Calculated properties

Task: estimate the PBE result for Co4N (space group Pm-3m).
Answer: net spin moment 1.3 Bohr magnetons per atom

Task: estimate the PBE result for Ba2ZrTiO6 (space group P4/mmm) (-1.2% biaxial strain in the (001) plane).
Answer: average electron effective mass 0.57 m₀

Task: estimate the optB88-vdW result for LaMg$_{2}$O$_{6}$Ta (space group R$\bar{3}$) (-1% (0001) biaxial strain) (remark: doubtful).
Answer: hole conductivity effective mass (directional harmonic mean) 1.700 m₀

Task: estimate the PBEsol result for ordered Cd$_{0.2}$Hg$_{0.8}$S (space group I$\bar{4}$m2).
Answer: formation energy from the elements -0.3 eV/atom

Q: What does PBEsol give for SbSnSr (space group R3)?
A: The computed energy gap is 0.0 eV.

Task: estimate the rSCAN result for Bi$_{2}$Cd$_{2}$Te$_{5}$ (space group P$\bar{3}$m1) (+1.5% [1$\bar{1}$00] uniaxial strain) (remark: doubtful).
Answer: near-Fermi-level density of states (DOS, window half-width ≈ 0.2 eV) 0.071 states/eV per atom

Task: estimate the r2SCAN result for Nb$_{3}$O$_{8}$Zr (space group Cmmm) (+3.6% (010) biaxial strain).
Answer: longest center-to-vertex distance in the Zr coordination polyhedron 2.242 Å and lattice strain perpendicular to the (010) planes -2.292 %

Q: What does r2SCAN give for Ge$_{3}$NiRu$_{5}$Si$_{3}$ (space group Imm2)?
A: The longest center-to-vertex distance in the Si coordination polyhedron is 3.013 Å.